{"formula": "threefold-coordinated Si atom with one dangling bond and three O neighbours, near the interface between SiO2 and Si(110)", "case": "a-SiO2 side of interface 2, d = 4.3 Å", "xc": "HSE06", "remark": "one site in one model; this method missed its lab check", "isotropic Si-29 hyperfine coupling of the atom with the most spin (charge state 0) [MHz]": -1178.3}
{"formula": "Si on C's site near the interface of SiO2 on 4H-SiC(11-20)", "case": "0.3 Å into the 4H-SiC from interface 2, at a site bonded to 1 O + 3 Si", "xc": "HSE06", "remark": "one site in one model; this method missed its lab check", "isotropic Si-29 hyperfine coupling of the atom with the most spin (charge state +1) [MHz]": -281.9}
{"formula": "interstitial hydrogen near the SiO2-on-Si0.75Ge0.25(001) interface, Si0.75Ge0.25 strained to Si", "case": "site in a-SiO2 at 1.9 Å from interface no. 2, bound to 1 O in the +1 state and to 1 Si in the -1 state", "xc": "HSE06", "remark": "one site in one model; the H stays a proton, with its electrons on the stack's own atoms; this method missed its lab check", "isotropic Si-29 hyperfine coupling of the atom with the most spin (charge state 0) [MHz]": -282.5}
{"formula": "missing O atom with F added, near the boundary of amorphous HfO2 on amorphous SiO2", "case": "a-HfO2 side of interface 1, d = 0.3 Å", "xc": "HSE06", "remark": "one site in one model; this method missed its lab check", "isotropic Si-29 hyperfine coupling of the atom with the most spin (charge state 0) [MHz]": -922.0}